DFT results

According to HSE06, hexagonal Ni3In (uniaxial [0001] strain of -1.6%) has a density of states within about 0.2 eV of the Fermi energy of 0.363 states/eV per atom, a spin polarization near the Fermi level of -31.80 % and a maximum local spin moment of 0.657 μB. At the TASK level, Pb2CaNAs (P4/mmm) shows a density of states within about 0.2 eV of the Fermi energy of 0.302 states/eV per atom. At the r2SCAN level, WMoP2As2 (Cm) shows a density of states within about 0.2 eV of the Fermi energy of 0.162 states/eV per atom. At the rev-vdW-DF2 level, HgSnS2 (Amm2, no. 38) shows a density of states within about 0.2 eV of the Fermi energy of 0.395 states/eV per atom and a Fermi velocity averaged over the Fermi surface of 6.315 10⁵ m/s. According to AM05, ε-Fe2N-type W2C has a density of states within about 0.2 eV of the Fermi energy of 0.564 states/eV per atom. According to PBEsol, Ag2InSbSe4 (I-4m2, no. 119) (+0.5% equibiaxial strain in (001)) has a density of states within about 0.2 eV of the Fermi energy of 0.272 states/eV per atom, a total energy per atom referenced to zero strain of 0.490 meV per atom and a ⟨σ∥⟩ (tension positive) of 0.749 GPa. At the LDA level, Sc3CoIn2 (P4/mmm) (at 15 GPa) shows a density of states within about 0.2 eV of the Fermi energy of 0.738 states/eV per atom and a spin polarization near the Fermi level of -1.01 %. At the r2SCAN level, Al2GeO (I-42d, no. 122) shows a density of states within about 0.2 eV of the Fermi energy of 0.057 states/eV per atom. At the r2SCAN level, AgInSb (R3m, no. 160) shows a density of states within about 0.2 eV of the Fermi energy of 0.366 states/eV per atom and a Fermi velocity averaged over the Fermi surface of 11.04 10⁵ m/s. According to r2SCAN, ZrRh2Sn (Fm-3m) (on the lattice of ZrCo2Sn) has a density of states within about 0.2 eV of the Fermi energy of 0.810 states/eV per atom and a Fermi velocity averaged over the Fermi surface of 3.231 10⁵ m/s. According to r²SCAN+D3(BJ), WVS4 (Cm, no. 8) (fixed WMoS4 cell) has a density of states within about 0.2 eV of the Fermi energy of 0.435 states/eV per atom. According to OFR2, RuB (P-6m2, no. 187) (uniaxial [11-20] strain of +1.6%) has a density of states within about 0.2 eV of the Fermi energy of 0.288 states/eV per atom, a Fermi velocity averaged over the Fermi surface of 6.451 10⁵ m/s, a total energy per atom referenced to zero strain of 3.476 meV per atom and a σ (uniaxial, tension positive) of 6.921 GPa. According to r²SCAN+D3(BJ), Ag6ZnGa (P-6m2, no. 187) (at a pressure of 9 GPa) (remark: doubtful: the k-mesh, or the interpolation on it, may be too coarse) has a density of states within about 0.2 eV of the Fermi energy of 0.263 states/eV per atom. At the PBEsol level, PtCu5 (Cmmm, no. 65) (at a pressure of 5 GPa) shows a density of states within about 0.2 eV of the Fermi energy of 0.305 states/eV per atom, a G_VRH of 70.53 GPa, a Young's modulus (Voigt–Reuss–Hill average) of 190.6 GPa, a Voigt-Reuss-Hill Poisson ratio ν_VRH of 0.351, a speed of sound (longitudinal, polycrystalline) of 5.032 km s⁻¹ and a vt (polycrystal) of 2.412 km s⁻¹. According to LDA, BC2V6 (R-3, no. 148) (-1% equibiaxial strain in (0001)) has a density of states within about 0.2 eV of the Fermi energy of 0.806 states/eV per atom. At the BLYP level, W2Si3Ge (Amm2, no. 38) (uniaxial [100] strain of +1.2%) shows a density of states within about 0.2 eV of the Fermi energy of 0.105 states/eV per atom.